DFT results

According to r2SCAN on HSE06 geometries, an iridium interstitial defect in β-trisilicon tetranitride (charge +1, spin 1, about S6 symmetry, nucleus: Ir with 6 N at 2.46 Å and 6 Si at 2.81 Å, part of the defect and with the most spin) (remark: transition-metal guests' couplings missed their lab check; the orbital term is left out, and may be large; the isotropic part lacks core polarization; in a test radical the isotropic part was over 25% off the all-electron value) has an anisotropic ¹⁹³Ir hyperfine constant b (A∥ = a + 2b) of -6.32 MHz.